Computed values

Crystal & Case & Functional & Remark & Ionization potential [eV] \\
\hline
S$_{2}$Si & two-dimensional (2D) nanosheet, bilayer, 180° twist, S on top of S & HSE06+D3 & - & 7.02 \\
BSe & sheet, two layers, turned 180°, Se over a hollow & r²SCAN+D3(BJ) & - & 5.53 \\
At$_{2}$Pb & two-dimensional (2D) nanosheet, bilayer, 180° twist, At on top of At & r²SCAN+rVV10+SOC & - & 5.23 \\
MgSnSi2O6 & sheet, two layers, parallel, Sn over Mg & r2SCAN & doubtful & 2.61 \\